Within PBEsol, hexagonal Na₂Be₂SbAs [P6̄m2] (1/1 superlattice) (remark: doubtful) is found to have a low-frequency dielectric constant of 14.

tetragonal RuPb₂ [I4/mcm] (under an applied pressure of 3 GPa) was studied in PBEsol (remark: without LO-TO splitting), where its ω_max(Γ) equals 194 cm^-1.

Within PET-MAD-S 1.6 (machine-learned potential), tetragonal LaGa₆Zn [P4/mmm] is found to have an atomic volume of 19 A^3/atom.

tetragonal CrMoNi₁₀ [I4/mmm] was studied in PBEsol, where its electronic density of states near the Fermi level (within about 0.4 eV) equals 1.395 states/eV per atom, its spin polarization near the Fermi level equals -37.08 %, its polycrystalline shear modulus in the Voigt-Reuss-Hill approximation equals 105.9 GPa, its polycrystalline Young's modulus (Hill) equals 276.8 GPa, its maximum zone-centre phonon frequency ω_max of the modelled cell equals 295.5 cm^-1 and its highest spin magnetic moment among all atomic sites equals 0.657 μB.